First-principles data

Calculations on AlBa3Se4Cl (space group #62) with r2SCAN+rVV10 yield a K/G of 2.19, a longitudinal acoustic velocity of 3.63 km s⁻¹, a transverse speed of sound of 1.93 km s⁻¹, a mean sound speed of 2.16 km s⁻¹, a Debye characteristic temperature of 206 K and a glass limit of κ_lat of 0.43 W m-1 K-1.
With r2SCAN, we obtain for NiRhSi4 (space group R-3m) a theoretical band gap Eg of 0.00 eV.
Calculations on Ni5Nb2Te6 (space group #2) with r2SCAN yield a number of 3d electrons per nickel atom in filled states of 8.9, a Ni 3d-band center vs. EF (occupied states) of -1.88 eV, a number of 4d electrons per niobium atom in filled states of 4.4, a Nb 4d-band center vs. EF (occupied states) of -2.79 eV, a number of 5s electrons per tellurium atom in filled states of 1.8 and a Te 5s-band center vs. EF (occupied states) of -11.83 eV.
With r2SCAN, we obtain for Zr4MnRu3 (space group P4/mmm) a lightness (L*) of 77, a CIELAB a* of 0.00, a CIELAB b* of 3 and a chroma C* of 3.